First-principles data

[MACE-MPA-0 (machine-learned potential)] Bi2PbTe2Se2 (space group P2/m) (remark: doubtful: it includes the strain energy of another functional's geometry): formation energy from the elements = -0.36 eV per atom
[DFT-r2SCAN] Sn5Ge7 (space group P3), indium atom occupying a germanium lattice site (next to 4 Sn), sublattice concentration 1/21: DOS within ~0.4 eV of E_F = 0.120 states/eV per atom
[DFT-HSE06] Ga2AuBa, (001) film, approximately 14 Å thick, indexed in the ordered unit cell, with In on the outermost Ga sites: theoretical bandgap = 0.00 eV
[DFT-HSE06] PdPt2Si4 (11-20) surface (space group R-3m), film 9.6 angstroms in thickness (remark: doubtful: it includes the strain energy of another functional's geometry): specific surface energy = 1.27 J/m²
[r2SCAN+SOC] In2Te (space group Cmcm), (010) surface, 19.4 Å film: specific surface energy = 0.33 J/m²
[MS1] KRb3Cd2Cl4Br4 (space group Amm2): formation energy from the elements = -1.62 eV per atom
[HSE03] ZnNi2Ca2 (space group Immm): theoretical bandgap = 0.00 eV
[DFT-r2SCAN] GaRh5Sc2B2 (space group P4/mbm): DOS within ~0.4 eV of E_F = 0.284 states/eV per atom